crystal	symmetry	method	average longitudinal optical (LO) phonon energy [meV]
HfOSe	P213, no. 198	DFT (r2SCAN)	47
cesium zirconium phosphate	R-3c, no. 167	DFT (r2SCAN)	72
VIrGe	F-43m, no. 216	DFT (r2SCAN)	36
BaYAgS3	P21/m, no. 11	r²SCAN+rVV10 and r²SCAN	33
SrBi2B4O10	P-1, no. 2	DFT (r2SCAN)	52
ScNbCo2Sb2	Pmn21, no. 31	DFT (r2SCAN)	37
CuAlTeS	I212121, no. 24	DFT (r2SCAN)	43
double perovskite Ba2ScSbO6	-	DFT (r2SCAN)	66
thorium oxytelluride	P4/nmm, no. 129	DFT (r2SCAN)	34
BiWSbO6	C2	DFT (r2SCAN)	55
magnesium cyanamide	R-3m, no. 166	DFT (r2SCAN)	71
arsenopyrite-type RuSbS	-	DFT (r2SCAN)	33
silver metaborate	C2/c, no. 15	r²SCAN+rVV10 and r²SCAN	49
LaP2	Cc	DFT (r2SCAN)	29
Sr2ScGaSe5	Cmc21	r²SCAN+rVV10 and r²SCAN	25
InGa3Se4	P63mc	r²SCAN+rVV10 and r²SCAN	29